{"compound": "diamond (C)", "system": "Arᵢ defect", "method": "r2SCAN", "closest argon–carbon distance, charge state +2 [angstrom]": 1.60, "closest argon–carbon distance, charge state +1 [angstrom]": 1.51, "closest argon–carbon distance, charge state 0 [angstrom]": 1.46}
{"compound": "4H-SiC", "system": "Arᵢ defect", "method": "HSE06", "closest argon–carbon distance, charge state +2 [angstrom]": 1.73, "closest argon–carbon distance, charge state +1 [angstrom]": 2.01, "closest argon–silicon distance, charge state 0 [angstrom]": 2.02}